Simulation summary

Formula & Symmetry & System & Method & Remark & Result \\
\hline
bixbyite O$_3$Y$_2$ & - & N–N defect pair (N$_{O}$–N$_{O}$), in its lowest form at each charge & DD-r2SCAN & not checked against measurements & transition level above valence band (+3/+2) 2.13 eV; pressure coefficient of the transition level's height above the valence band (+3/+2) -34 meV/GPa; pressure coefficient of the transition level's depth below the conduction band (+3/+2) 63 meV/GPa \\
HF-assisted oxidation by H$_2$O$_2$ in water of the Ge-Si bond in a GeH(OH)$_2$-SiH$_3$ cluster representing SiGe & - & 3 further explicit waters, etchant at 1 mol/L, its parts already together, multistep oxidation & PBE0-D3(BJ)/SMD//B3LYP-D4 & this method missed its lab check & Gibbs energy of the fourth intermediate relative to the separated reactants (with the bond broken and nothing in its place, 25 °C) 18.6 kJ/mol; Gibbs energy of the fifth transition state relative to the separated reactants (Ge-O forms, O-O breaks and 3 H transfers, 25 °C) 67.6 kJ/mol; Gibbs energy of the product complex relative to the separated reactants (25 °C) -430.8 kJ/mol \\
aluminum-doped antipolar orthorhombic Pbca ZrO$_2$ with 12.5% of cation sites taken by Al, 3.12% of O sites vacant for charge compensation and dopants filling consecutive adjacent cation planes normal to the polar-phase b axis & - & stress-free, Zr28Al4O62 cell & PBEsol & not checked against measurements; the polar phase is strongly distorted & energy relative to the polar Pca21 phase 16.7 meV per formula unit \\
a-HfO$_2$ on a-In$_2$O$_3$ & - & O atom (bonded to 1 N at 1.31 Å and 2 In at 2.26 to 2.34 Å; bonded to the added N; 1.7 Å into the amorphous In2O3 from the interface) at an O vacancy with 2 N in place of 2 O beside it (charge +5; spin moment 1 μB; 0.7 Å into the amorphous In2O3 from the interface) in a stack & PBEsol ΔSCF on HSE06 geometries & atoms' shifts narrowly missed their lab check; one small model of the interface; includes a wider rearrangement of the stack; an unsure alignment; atoms move off their sites; the defect has rebonded away from its first site & initial-state part of the O 1s shift (relative to the mean line inside the amorphous In2O3 without the defect) 1.81 eV; final-state (screening) part of the O 1s shift (relative to the mean line inside the amorphous In2O3 without the defect) 0.41 eV \\
bond cleavage in NH$_3$* yielding NH$_2$* and H* on the (10$\bar{1}$5) facet of Ru after preadsorption of 1.8 C5H4Et per nm² & - & 1.69 nm² cell & RPBE//rev-vdW-DF2 & the clean surface's cell may differ in width & energy of the transition state less that on the clean surface, both relative to the gas 0.59 eV \\
single Sn atom adsorbed at an A-type, square-microfaceted step of Rh(111) & - & - & transition-state theory on r2SCAN+rVV10 with PBEsol's prefactor & this method missed its lab check on barriers; the slab's magnetism may be an artefact & rate per path of descending the step by a hop (25 °C) 31000 s⁻¹; rate per path of descending the step by a hop (100 °C) 1.1e+06 s⁻¹; rate per path of descending the step by a hop (250 °C) 6e+07 s⁻¹; rate per path of descending the step by a hop (400 °C) 5.6e+08 s⁻¹ \\
H_i in a-InGaZnO$_4$ (quench rate 270 K/ps) & - & 168-atom sample no. 7, Fermi level at the conduction band minimum, against ½H2 & HISS & a learned potential made the glass; the activation energy is too high, to judge by measurements & lowest formation energy plus long-range migration barrier (charge +1) 0.59 eV \\
amorphous indium-zinc oxide (1:3 In:Zn) & - & O atom (bonded to 3 In and 1 Zn; 3.08 Å from the defect) at interstitial H (charge +1; as a hydroxyl; nearest metals Zn at 2.4 Å, Zn at 2.5 Å, In at 2.6 Å, In at 2.9 Å and Zn at 2.9 Å) & HSE06 on r2SCAN geometries & such values missed their lab check; a learned potential made the glass; includes a lasting rearrangement of the glass & quadrupole coupling C_Q of ¹⁷O 2.45 MHz \\
gaseous InHF2 & - & name: difluorohydridoindium & binary-encounter-Bethe (BEB) theory on G0W0 levels//ωB97X-D3(BJ) & not checked against measurements & total electron-impact ionization cross section at 15 eV 0.269 Å²; total electron-impact ionization cross section at 20 eV 1.46 Å²; total electron-impact ionization cross section at 30 eV 3.36 Å²; total electron-impact ionization cross section at 50 eV 5.56 Å²; total electron-impact ionization cross section at 70 eV 6.45 Å²; total electron-impact ionization cross section at 100 eV 6.83 Å² \\
pristine (110) face of RuAl & - & ordered monolayer of the carboxylic acid C11H5F17O2 (R-COOH → RCOO* + ½ H2, R = 1H,1H,2H,2H-perfluorodecyl), 3.19 molecules per nm², 2 per cell & rev-vdW-DF2 & this kind of calculation missed its lab check; r2SCAN+rVV10's magnetism here may be an artefact; such changes were mostly too negative & change in work function on coating 0.89 eV \\
initially bare α-Al2O3(1-102), after replacing 4.1 O per nm² by 2 Cl each & - & 1.22 nm² cell & r2SCAN+rVV10 & a rebuilt layer, which a real surface needn't reach & highest occupied level of the slab's upper half (relative to vacuum) -8.11 eV; lowest unoccupied level of the slab's upper half (relative to vacuum) -2.71 eV \\
Si$_2$Zr & Cmcm & vacancy-mediated vanadium diffusion, on Zr's site, paired with a vacancy of Zr, axes c < a < b & RPBE on r2SCAN geometries & not checked against measurements & solute-vacancy binding energy (positive if they attract) 0.32 eV \\
a-In–Ga–Zn–O with cation ratio In:Ga:Zn = 1:1:2 & - & Zn atom (neighbours O at 1.92, 2.00 and 2.05 Å; H at 1.69 Å; nearest metal Zn at 3.03 Å; 1.69 Å from the defect) at an O vacancy holding one H (charge +1; as H on metal; the missing O was bonded to 1 Ga and 3 Zn; nearest metals Zn at 1.8 Å, Zn at 1.8 Å, Zn at 2.2 Å, Ga at 2.7 Å and Zn at 3.3 Å) & r2SCAN ΔSCF & not checked against measurements; a learned potential made the glass; without the cell's charged background, about 0.2 eV higher per unit of positive charge & core-level Zn 2p binding-energy shift (relative to its element's mean in the defect-free film) 0.23 eV \\
wurtzite OZn & P6$_3$mc & In–vacancy defect pair (In$_{Zn}$–V$_{O}$), net spin 0 μB at charge +3 and 1 μB at charge +2, in a metastable form at charge +2 & HSE06 & one charge is never the lowest (negative U); the pair isn't bound at some charges; one vibration describes it poorly; such barriers missed their lab check, and real ones can be far lower & classical capture barrier from the configuration-coordinate curves (hole capture at charge +2) 0.07 eV \\
pristine Co(0001) & - & C atom (bonded to 2 H and 2 C; one of 2 alike) of intact adsorbed BuOH, coverage 1.19 per nm² & r2SCAN ΔSCF on r2SCAN+rVV10 geometries & its lab check passed, but had no case like this; the hole is probably overscreened in this small cell & core-level C 1s binding energy (from the Fermi level, calibrated to one measured line) 284.95 eV \\
Pb adatom on bare TiN(100) & - & - & transition-state theory on RPBE with r2SCAN+rVV10's prefactor & the same calculation in r2SCAN+rVV10 missed its lab check on barriers; the program warned about an electronic state & rate per path of hopping in the easiest direction (25 °C) 6300 s⁻¹; rate per path of hopping in the easiest direction (100 °C) 280000 s⁻¹; rate per path of hopping in the easiest direction (250 °C) 2.2e+07 s⁻¹; rate per path of hopping in the easiest direction (400 °C) 2.4e+08 s⁻¹ \\
oxidation of the Si-Ge bond in the SiGe cluster model Si(OH)$_3$-Ge(GeH$_3$)$_3$ by aqueous peracetic acid & - & 3 further explicit waters, etchant at 1 mol/L, multistep oxidation & LC-ωPBE-D3(BJ)/SMD//B3LYP-D4 & this method missed its lab check; ωB97M-V's barriers for Ge and SiGe are far above those from measured etch rates & Gibbs energy barrier at 25 °C (largest rise from the reactants or any minimum reached first) 85.9 kJ/mol; log10 of the Eyring rate per bond in s⁻¹ (25 °C, 1 mol/L of etchant) -2.3 \\
CW$_2$ & P$\bar{3}$1m & substitutional Os impurity at the W site, rich limits set by the pure elements or spontaneous vacancies, ignoring other compounds & optB86b-vdW on r2SCAN geometries & not checked against measurements & solution energy (W-rich, Os from bulk Os) 1.13 eV; solution energy (C-rich, Os from bulk Os) 1.05 eV \\
adsorbed SiBr on Sc–Si-terminated ScSi(010) (lattice constants ordered c < a < b) & - & - & rev-vdW-DF2 & an adsorbate has partly split; some starts fell apart, so it may be short-lived & shortest bond from adsorbate Si to surface Si 2.32 Å; shortest bond from adsorbate Si to surface Sc 2.72 Å; shortest bond from adsorbate Br to surface Sc 2.82 Å; Si-Br bond length within the adsorbate 2.90 Å \\
substitutional phosphorus on an niobium site in a-Ni$_{60}$Nb$_{40}$ & - & mean over sites & PBEsol on r2SCAN geometries & not checked against measurements; a learned potential made the glass; some hops differ from the host atom's; only 1 site gave a value; sites were chosen for an easy hop of the host's atom & binding energy to a neighbouring Nb vacancy (positive if they attract) 0.00 eV \\
regular Ga-O bond near the interface of HfO$_2$ on GaN(0001) & - & 0.0 Å into the GaN from interface 1, the Ga face, (0001), of GaN against HfO2, total charge 0, reaction: among the atoms of Ga-O + H2, a step that breaks O-Hf, O-Hf, Hf-O, Hf-O, Hf-H, Hf-O, O-Hf and H-H and forms O-H, O-Hf, Hf-O, O-Hf, Hf-O, Hf-O, Hf-H and Hf-O & HISS & one path at one site in one model; a more direct path may be much lower; may include a change elsewhere in the stack; the top is that of the reactants' approach, before the bond breaks; not checked against measurements & energy of the transition state relative to the neutral site alone and H2 in the gas 1.09 eV \\
MoOCl$_4$* + H* → MoOCl$_3$* + HCl* step on the (110) facet of tetragonal-phase MoSi$_2$ with Mo/Si termination & - & - & harmonic transition-state theory on rev-vdW-DF2 & this method missed its lab check on barriers & log10 of the forward rate constant in s⁻¹ (200 °C, per site at unit coverages) 0.0; log10 of the forward rate constant in s⁻¹ (300 °C, per site at unit coverages) 2.3; log10 of the forward rate constant in s⁻¹ (400 °C, per site at unit coverages) 4.0; log10 of the backward rate constant in s⁻¹ (300 °C, per site at unit coverages) 5.9 \\
gaseous WF5(NEtMe) & - & name: (ethylmethylamido)pentafluorotungsten & binary-encounter-Bethe (BEB) theory on G0W0 levels//ωB97X-D3(BJ) & not checked against measurements & total electron-impact ionization cross section at 12 eV 0.143 Å²; total electron-impact ionization cross section at 15 eV 0.753 Å²; total electron-impact ionization cross section at 20 eV 4.25 Å²; total electron-impact ionization cross section at 30 eV 10.7 Å²; total electron-impact ionization cross section at 50 eV 17.1 Å²; total electron-impact ionization cross section at 70 eV 19.4 Å² \\
gaseous Al(CH3CH(CH3)O)(CH3CH2O)(CH3) & - & - & ωB97X-D3(BJ) & - & dipole moment 1.33 D \\